We ran LAK on r²SCAN geometries on an O atom (bonded to 1 In, 1 Ga and 1 Zn; 3.81 Å from the defect) at an O vacancy (charge 0; the missing O was bonded to 2 Ga and 1 Zn; nearest metals Ga at 1.5 Å, Ga at 1.5 Å, Zn at 2.0 Å, Ga at 2.9 Å and Zn at 3.5 Å) in non-crystalline In–Ga–Zn oxide with [In]:[Ga]:[Zn] = 1:3:2 (remark: such values missed their lab check; a learned potential made the glass) and found that its ¹⁷O NMR quadrupolar coupling parameter C_Q is 4.66 MHz. When the reaction Ti-O + H2 → Ti-H + H-O of one molecule with one Ti-O bond in amorphous phase of SrTiO3 (single site picked for low TS energy, d(Ti–O) = 1.98 Å, attacked Ti coordination 5 O, leaving O coordination 3 Ti + 1 Sr, angles to the bond at that O = 96°, 107°, 156°) is calculated with rev-vdW-DF2 on r²SCAN+rVV10 geometries (remark: barely checked against measurements; a learned potential made the glass; other bonds change too; probably about 0.2 eV too low, to judge by coupled cluster on molecules; the search is unsure in glasses with a metal; reducing the cations instead may be far more favourable; includes the molecule's move from another atom, where it may react more easily; the attacked bond doesn't fully break), the activation energy Ea from the lowest-energy pre-reaction state at the bond is 0.47 eV. We ran r²SCAN ΔSCF on r²SCAN+rVV10 geometries on a Ga atom (bonded to 3 C, and to As of the surface) of intact adsorbed GaEt3 on clean GaAs(110) (coverage 0.74 × 10¹⁴ cm⁻²) (remark: its lab check passed, but had no case like this; its calibration, in a metal, may not carry over; at best metastable, as a reacted form is lower) and found that its BE(Ga 2p3/2) relative to E_vac of the surface prior to adsorption (single-line experimental calibration) is 1120.85 eV. When the SiF2(CH2CH3)2 + Zn(C2H5)2 → SiF(CH2CH3)3 + Zn(C2H5)F TS (ligand exchange, gas phase) (reaction path with spin multiplicity 1) is calculated with ωB97X-D3(BJ), the forming Zn–F bond length is 2.27 angstrom and the Mayer bond order between the bond-forming Zn and F atoms is 0.16. We ran rev-vdW-DF2 on subsurface interstitial F under the Si/Ti-terminated C54-TiSi2(131) surface (axes a < b < c, 1.4 F atoms/nm², most stable site up to 2.15 Å deep) (remark: a host atom moved far off its site; metastable, as a structure with a displaced host atom lies lower) and found that its smallest of the three fluorine vibration frequencies in the rigid-lattice approximation is 247 cm^-1, its ν_mid(F) (middle of 3 modes, fixed host) is 310 cm^-1 and its frequency ν of the stiffest of the three localized F modes with the host held fixed is 360 cm^-1. We ran r²SCAN on r²SCAN+rVV10 geometries on a C atom (in C2H5O; bonded to 3 H and C) of reacted EtOH (split into C2H5O (on Hf) and H (on O)) on bare amorphous HfO2 (coverage 0.84 per nm²) (remark: one small patch, and a learned potential made the glass; other products may be lower) and found that its Bader charge on C in the ground state is 0.00 e, its C Bader charge (core-hole state, incl. hole charge) is -1.13 e and its increase in the adsorbate's Bader electron population with the core hole (an overestimate of the charge transfer) is 0.12. We ran RPBE//rev-vdW-DF2 on the N adatom on Ru(0001) with 1.9 1,3-cyclohexadiene molecules per nm² preadsorbed (1.59 nm² cell, chd: 1,3-cyclohexadiene) (remark: the same calculation in rev-vdW-DF2 missed its lab check on clean surfaces; the clean surface's cell may differ in width) and found that its ΔE_ads relative to the clean surface (positive = weaker adsorption) is 0.12 eV. When the reaction H2* → 2 H* on Si-terminated PtSi(011) (axes b < a < c) precovered with 5.1 H per nm² (supercell area of 1.58 nm²) is calculated with rev-vdW-DF2, the TS bond distance of the cleaving H–H bond is 1.21 angstrom, the modulus of the imaginary harmonic frequency of the transition structure on a rigid slab is 878 cm^-1, the q_Bader(ads) at the TS is 0.02 e and the ZPE correction to the forward barrier is -0.01 eV. We ran r²SCAN+rVV10 on the reaction Ti(NMe2)3* + F* → Ti vacancy + TiF(NMe2)3(g) at a top Ti atom (originally bonded to 4 O and 2 F) on fluorinated anatase TiO2(101) surface bearing 10.3 F per nm² (1.16 nm² supercell) (remark: not checked against measurements; a state may be metastable) and found that its desorption energy (E_des) of the etch product is 3.04 eV. When an O atom (bonded to 4 Zn; to 5 Zn without the defect; 3.57 Å from the defect) at an O vacancy holding two H (charge 0; as two H on metals; the missing O was bonded to 1 Ga and 3 Zn; nearest metals Ga at 1.6 Å, Zn at 2.1 Å, Zn at 2.2 Å, Zn at 3.0 Å and Zn at 3.5 Å) in amorphous gallium-zinc oxide (1:5 Ga:Zn) is calculated with r²SCAN (remark: not checked against measurements; a learned potential made the glass; includes a lasting rearrangement of the glass; with the core hole its sign may differ), the O 1s BE shift (initial state only) vs. mean O BE of the defect-free film is -0.59 eV and the initial-state O 1s core-level shift (CLS) from the same atom's binding energy in the pristine structure is -0.10 eV. When Ru(Al) in ordered Ga0.25Al0.75P (P-43m) (ordered alloy) is calculated with DD-RSH-CAM (remark: less sure for a partly filled d or f shell; a charge may not be stable), the double acceptor level (-1/-2) above Ev is 2.25 eV and the double acceptor level (-1/-2) below Ec is 0.21 eV. When gaseous SbCl3(py) (name: trichloro(pyridine)antimony) is calculated with ωB97X-D3(BJ), the shortest Sb–Cl bond length (central atom to ligand) is 2.334 angstrom, the maximum centre-to-ligand Sb–Cl distance is 2.371 angstrom, the Sb–N separation is 2.638 angstrom, the θ_min(Cl–Sb–Cl) is 93 degrees, the widest angle at antimony between two Sb–Cl bonds is 98 degrees and the smallest chlorine–antimony–nitrogen angle is 80 degrees. We ran LAK on r²SCAN geometries on an In atom (neighbours O at 2.06, 2.11, 2.16, 2.17 and 2.33 Å; nearest metal Ga at 3.11 Å; 4.69 Å from the defect) at an O vacancy holding one H (charge 0; as H on metal; the missing O was bonded to 2 Ga and 2 Zn; nearest metals Zn at 2.0 Å, Zn at 2.1 Å, Ga at 2.1 Å, Ga at 2.3 Å and Zn at 3.1 Å) in amorphous In-Ga-Zn oxide (In:Ga:Zn = 1:3:6) (remark: a learned potential made the glass; this form is never the stable one in HSE06) and found that its s-channel spin population in the atom's projector augmented-wave sphere is 0.004 electrons, its on-site p spin magnetisation within the PAW radius is 0.003 electrons and its l = 2 spin population in the atom's PAW augmentation sphere is 0.001 electrons. When N_O + F near the interface of amorphous Al2O3 on amorphous InGaZnO4 (within non-crystalline InGaZnO4, 0.2 Å from interface no. 1) is calculated with HSE06 (remark: one site in one model; includes a wider rearrangement of the stack; its depth differs with its charge; not checked against measurements), the binding energy of F relative to a free F atom (positive if bound), charge state +4 before and after binding is 4.35 eV, the binding energy of F relative to a free F atom (positive if bound), charge state +3 before and after binding is 4.71 eV and the binding energy with respect to atomic F (positive = exothermic binding) at EF = EV + Eg/2 of amorphous InGaZnO4 is 3.73 eV. When the gas-phase dissociative ionization e⁻ + SeCl(OSiMe3) → SeCl⁺ + OSiMe3 + 2 e⁻ is calculated with CCSD(T)//ωB97X-D3(BJ) (remark: not checked against measurements), the 0 K thermochemical threshold energy is 12.27 eV. When a C atom (bonded to 2 H, N and C) of intact adsorbed (3-dimethylaminopropyl)dimethylindium on pristine copper (111) substrate (coverage 1.14 × 10¹⁴ cm⁻²) is calculated with r²SCAN ΔSCF on r²SCAN+rVV10 geometries (remark: its lab check passed, but had no case like this; partly dissociated, with a bond stretched by over 18%; at best metastable, as a reacted form is lower), the C 1s core-level binding energy relative to EF (calibrated against one experimental peak) is 285.32 eV.